[mBEEF] TaTi3C2N2 in I4/mmm: electronic density of states near the Fermi level (within about 0.2 eV) = 0.336 states/eV per atom
[r²SCAN] TiNbTa4C6 in C2/m: avg. distance from Ti to its 6 NNs = 2.205 Å, avg. distance from Nb to its 6 NNs = 2.243 Å
[r2SCAN+SOC] BaRh3B2 in P6/mmm, +2% biaxial strain in the (0001) plane, other dimensions held: electronic density of states near the Fermi level (within about 0.2 eV) = 0.282 states/eV per atom, energy difference ΔE with respect to the unstrained lattice = 14.85 meV atom⁻¹, average in-plane stress (tensile positive) = 8.064 GPa
[r²SCAN] RaPdBr6 in R-3m: formation enthalpy = -1.2 eV per atom
[optB86b-vdW] GaAl4PAs4 in Imm2, at 6 GPa: V/N = 21 Å^3/atom
[HSEsol] CaInVF6 in P312, -2.25% uniaxial strain along [0001], other dimensions held: calculated electronic band gap = 3.1 eV
[GGA-PBEsol] YLuV2Se8 in I-4, +0.75% biaxial strain in the (001) plane: energy difference ΔE with respect to the unstrained lattice = 0.776 meV atom⁻¹, average in-plane stress (tensile positive) = 0.694 GPa
[r2SCAN+D4] ordered Cs0.5Rb0.5Na2CuS2 in Cmmm (remark: doubtful: it includes the strain energy of another functional's geometry): formation enthalpy = -1.1 eV per atom